{"formula": "Ga4Ag2Sr3", "sg": "C2/m", "xc": "r2SCAN meta-GGA", "rigidity modulus [GPa]": 17.5, "tensile modulus [GPa]": 44.7, "ν": 0.28, "theoretical density [g/cm3]": 5.50, "K [GPa]": 20.5, "elastic anisotropy (universal index)": 9.0}
{"formula": "InAgFr2Br6", "sg": "Fm-3m", "xc": "r2SCAN+rVV10", "electric field gradient Vzz at Fr [×10²¹ V/m²]": 0.00, "electric field gradient Vzz at Ag [×10²¹ V/m²]": 0.00, "electric field gradient Vzz at In [×10²¹ V/m²]": 0.00, "electric field gradient Vzz at Br [×10²¹ V/m²]": 31.8, "asymmetry parameter of the electric field gradient at Br": 0.00, "modulus of the bromine nuclear quadrupole coupling e²Qq/h [MHz]": 237}
{"formula": "Al2PdY", "sg": "Cmcm", "xc": "r2SCAN meta-GGA", "elastic tensor component C11 [GPa]": 179, "elastic tensor component C12 [GPa]": 78.1, "elastic tensor component C13 [GPa]": 93.4, "elastic tensor component C22 [GPa]": 130, "elastic tensor component C23 [GPa]": 43.3, "elastic tensor component C33 [GPa]": 150}
{"formula": "C9H15BN8", "sg": "P-1", "xc": "r2SCAN+rVV10", "elastic tensor component C44 [GPa]": 6.4, "elastic tensor component C55 [GPa]": 2.2, "elastic tensor component C66 [GPa]": 7.6, "elastic tensor component C14 [GPa]": 0.3, "elastic tensor component C15 [GPa]": -0.4, "elastic tensor component C16 [GPa]": 4.4}
{"formula": "Cs2GeI2Cl4", "sg": "I4/mmm", "xc": "r2SCAN with spin–orbit coupling", "valence-band spin splitting [meV]": 0.00, "spin-splitting parameter α of the valence band [eV Å]": 0.00, "conduction band spin-splitting energy [meV]": 0.00, "spin-splitting parameter α of the conduction band [eV Å]": 0.00}
{"formula": "orthorhombic BaH4P2O8", "xc": "r2SCAN with spin–orbit coupling", "valence-band spin splitting [meV]": 0.00, "spin-splitting parameter α of the valence band [eV Å]": 0.00, "conduction band spin-splitting energy [meV]": 0.00, "spin-splitting parameter α of the conduction band [eV Å]": 0.00}
{"formula": "Pd4Ba2Sb3P", "sg": "P-4m2", "xc": "r2SCAN meta-GGA", "barium 5d density of states at the Fermi energy per eV per barium atom": 0.46, "palladium 4d density of states at the Fermi energy per eV per palladium atom": 0.37, "antimony 5s density of states at the Fermi energy per eV per antimony atom": 0.036, "antimony 5p density of states at the Fermi energy per eV per antimony atom": 0.67, "phosphorus 3p density of states at the Fermi energy per eV per phosphorus atom": 0.46}
{"formula": "Na2CaNpO4", "sg": "P2/m", "xc": "r2SCAN meta-GGA", "volume per atom [Å3/atom]": 14.1}
{"formula": "K3Pm3NpS8", "sg": "R-3m", "xc": "r2SCAN+rVV10", "mean Bader basin volume V_Bader of K [Å³]": 21.5, "mean Bader basin volume V_Bader of Pm [Å³]": 18.6, "mean Bader basin volume V_Bader of Np [Å³]": 19.2, "mean Bader basin volume V_Bader of S [Å³]": 34.7}
{"formula": "Zn4Ag7Mg", "sg": "P-1", "xc": "r2SCAN meta-GGA", "electronic density of states at the Fermi level N(EF) [per eV per atom]": 0.24}
{"formula": "Mg14SiBi", "sg": "P-6m2", "xc": "r2SCAN meta-GGA", "real part of the relative permittivity at 633 nm": -32, "Im(ε) at 633 nm": 25}
{"formula": "Al10Rh2La", "sg": "Cmcm", "xc": "r2SCAN meta-GGA", "elastic tensor component C11 [GPa]": 225, "elastic tensor component C12 [GPa]": 63.5, "elastic tensor component C13 [GPa]": 69.5, "elastic tensor component C22 [GPa]": 239, "elastic tensor component C23 [GPa]": 58.5, "elastic tensor component C33 [GPa]": 206}